Calculated properties

transition-state theory on optB88-vdW//r²SCAN+rVV10 (no better than guessing on published processes) run on clean Ru(0001) vs. SiOCH modelled as methylated a-SiO2 with 2.8 Si-CH3/nm² and 1.4 OH/nm², initial uptake of tricarbonyl(1,3-cyclohexadiene)ruthenium after the inhibitor bis(dimethylamino)dimethylsilane (100 Pa; a full layer wherever it stays), 10 Pa precursor partial pressure (remark: r2SCAN+rVV10 missed its lab check on sticking probabilities; first steps on ideal surfaces, not a film's selectivity; one patch of a glass that a learned potential made; the slab may have a lower form; this approach missed its lab check on selectivity; uptake on Ru(0001) is rough; uptake on SiOCH may be too high) finished: base-10 logarithm of the uptake rate on Ru(0001) relative to SiOCH at 150 °C = 9.0, base-10 logarithm of the uptake rate on Ru(0001) relative to SiOCH at 250 °C = 7.1, base-10 logarithm of the uptake rate on Ru(0001) relative to SiOCH at 350 °C = 5.9